Calculated properties

LDA gives AgSbTe2 (Cmmm) an average DOS within approximately ±0.2 eV of the Fermi level of 0.415 states/eV per atom and an average band velocity magnitude at EF of 8.015 10⁵ m/s. r2SCAN gives Hf4Pt4TlInSb2 (#82) an optical absorption threshold at 10 per micron of 1.847 eV, a R at 589 nm of 48.05 %, an index of refraction at 589 nm of 5.306, an absorption index k at 589 nm of 1.047, an index of refraction at 193 nm of 2.128 and an absorption index k at 193 nm of 2.588. PBEsol predicts that LiCrO2 (#12) has an average nearest-neighbor distance at the 2-coordinate Li site of 2.058 Å. optPBE-vdW gives Pd5CuP (P4/mmm) an average DOS within approximately ±0.2 eV of the Fermi level of 0.527 states/eV per atom. SevenNet-l3i5 (machine-learned potential) predicts that CuGaSi2O6 (#146) (+1% equibiaxial strain in (0001)) has a strain energy of 2.622 meV per atom and an average of the two in-plane principal stresses (tension taken as positive) of 4.603 GPa. r2SCAN gives V2MnIr9 (#123) (remark: not the ground state) an E_f of -0.45 eV/atom. r2SCAN gives MoTlOF2 (#123) an E_f of -1.81 eV/atom. PBEsol predicts that WCrNi6 (#25) (-2% [010] uniaxial strain) has a distance from Cr to its farthest first-shell neighbor of 2.511 Å and a mean transverse strain ε_trans of 0.521 %. PET-OMat-S (machine-learned potential) predicts that Ru4FeGa5 (#123) has a stiffness matrix element C44 of 75.37 GPa, a Poisson's ratio (Hill) of 0.323, a speed of sound (longitudinal, polycrystalline) of 5.060 km/s, an aggregate shear-wave velocity VS of 2.589 km/s and a Debye temperature from elastic wave velocities of 360.7 K. BEEF-vdW predicts that HfZrNi2Au (#65) has a volume per atom of 16.6 A^3/atom. BEEF-vdW predicts that AgSc2CSn (P4/mmm) (on the lattice of MgSc2CSn) has an average DOS within approximately ±0.2 eV of the Fermi level of 0.420 states/eV per atom, a G_VRH of 53.43 GPa, a VRH Young's modulus of 134.8 GPa, a stiffness matrix element C11 of 183.5 GPa, a stiffness matrix element C12 of 45.28 GPa and a stiffness matrix element C13 of 53.43 GPa. r2SCAN gives PbMoF6 (#87) a volume per atom of 20.3 A^3/atom. N12 predicts that Sc6Bi2SbS3 (#12) (remark: doubtful: it includes the strain energy of another functional's geometry) has an E_f of -1.16 eV/atom. r2SCAN+D3(BJ) gives GaSb2Se (#160) an average DOS within approximately ±0.2 eV of the Fermi level of 0.377 states/eV per atom and an average band velocity magnitude at EF of 5.708 10⁵ m/s. r2SCAN+D3(BJ) gives H4Hg2N2BrCl (Pmm2) an E_f of -0.42 eV/atom. HSE06 predicts that Mo2Ru7Co3 (#6) (remark: doubtful: it includes the strain energy of another functional's geometry) has an E_f of 0.09 eV/atom. rMS-RPBEl gives TiTa2Mo (#123) (remark: doubtful: it includes the strain energy of another functional's geometry) a configurational energy (Fm-3m ordering taken as zero) of -20.54 meV per atom. r2SCAN+D3(BJ) gives NaAs3O4I2 (#38) (external pressure of 8 GPa) a volume per atom of 15.3 A^3/atom. r2SCAN gives TiMoAl6 (#12) an E_f of -0.41 eV/atom. HSE06+D3 predicts that C10H6Tl2F4N4 (C2/m) has a ρ of 3.253 g/cc, a mean nearest-neighbor separation of 1.373 Å, an a-axis length of 10.50 Å, a b of 9.710 Å, a length of lattice vector c of 6.683 Å and a lattice parameter β (conventional cell) of 92.61 deg. MS-B86bl predicts that W3Ir2Ni (P4/mmm) has a theoretical energy gap of 0.00 eV. PBEsol gives HfZrV6Ge4 (Amm2) a volume per atom of 15.0 A^3/atom. RPA@r2SCAN predicts that Au2SnSb (#187) has an E_f of -0.04 eV/atom. HSE06 predicts that GeSc2Te4 (I-4m2) (remark: doubtful: it includes the strain energy of another functional's geometry) has an E_f of -0.96 eV/atom. r2SCAN+rVV10 gives H5NCl2 (Imm2) (+3.6% shear strain between [010] and [001]) (remark: doubtful) an orientationally averaged effective hole mass (harmonic average) of 3.942 m₀. TASK gives Ag3AsS4 (#121) an electron band mass of 0.24 m₀. PET-OMAD-S (machine-learned potential) predicts that PbHg4S3Se2 (#12) has a lowest ω_opt(Γ) (< 0 if imaginary) of -68.29 cm⁻¹. PET-OMat-S (machine-learned potential) gives an atomically thin sheet of ZrSnSSe3 an E_f of -0.84 eV/atom. r2SCANh predicts that scheelite-type BaWO4 (#88) has a theoretical energy gap of 6.11 eV. PET-OMat-S (machine-learned potential) gives A-type Gd2O3 (-0.8% equibiaxial strain in (11-20)) a strain energy of 1.083 meV per atom and an average of the two in-plane principal stresses (tension taken as positive) of -1.431 GPa. HSE06+BSE gives CTe14 (R-3m) a median energy of optical excitations of 2.807 eV. rVV10 predicts that C4Br2F6Te (C2/c) (remark: without LO-TO splitting) has a maximum zone-center phonon frequency (no LO-TO splitting) of 1701 cm⁻¹.